{"compound": "Ge-doped Σ5 (001) twist grain boundary in fcc Cu", "system": "Cu substitutional site, 1.1 Å off the boundary plane, 1 solute/0.64 nm²", "method": "r²SCAN", "remark": "this method missed its lab check", "impurity segregation energy with respect to the substitutional position in bulk Cu (negative = attractive) [eV]": -0.25}